According to PBE+U, MnZr₃O₄F₆ (space group No. 225) has a largest spin moment on one atom of 4.710 μB.

At the LDA level, MnI₂ (space group No. 12) shows a largest spin moment on one atom of 4.707 μB. In the lab, MnI2 (trigonal, P-3m1) shows an ordered moment of 4.6 μB (for Mn, 1.3 K).